Computed values

According to r2SCAN meta-GGA, BaMg2Ge2 (I4/mmm) has a redness a* less yellowness b* of 2.
At the r2SCAN meta-GGA level, CuZnGe (F-43m) shows a redness a* less yellowness b* of 31.
According to r2SCAN meta-GGA, Li7Zn5Ge3 (Fmm2) has a redness a* less yellowness b* of 25.
According to r2SCAN meta-GGA, CuMgS4 (P21/c) has a redness a* less yellowness b* of 8.
According to r2SCAN meta-GGA, CuCoS4 (P21/c) has a redness a* less yellowness b* of 5.